* bare monoclinic ZrO2(-111), Cl atom (in Cl3Ge; bonded to Ge, and to Zr of the surface; one of 2 alike) of reacted GeCl4 (split into Cl3Ge (on O and Zr) and Cl (on Zr)), coverage 0.75 per nm²: r²SCAN on r²SCAN+rVV10 geometries (remark: other products may be lower) Cl Bader charge (ground state) -0.54 e, Cl Bader charge (core-hole state, incl. hole charge) 0.10 e, increase in the adsorbate's Bader electron population with the core hole (an overestimate of the charge transfer) 0.19, max–min spread in initial-state Cl 2p3/2 chemical shifts among like atoms 0.22 eV
* amorphous HfO₂ with 6.7 F atoms/nm², Cl atom (bonded to Si, and to Hf of the surface) of intact adsorbed SiCl4, coverage 0.84 per nm²: r²SCAN on r²SCAN+rVV10 geometries (remark: one small patch, and a learned potential made the glass; the surface is metastable, as it has a lower form; at best metastable, as a reacted form is lower) Cl Bader charge (ground state) -0.73 e, Cl Bader charge (core-hole state, incl. hole charge) 0.00 e, increase in the adsorbate's Bader electron population with the core hole (an overestimate of the charge transfer) 0.09